{"compound": "gaseous TaBr⁺", "system": "quartet, cation of: tantalum monobromide", "method": "PBE0-D3(BJ)//ωB97X-D3(BJ)", "remark": "the doublet is spin-contaminated, so the true gap may differ much", "relative electronic energy of the doublet state (quartet = 0) [eV]": 0.42}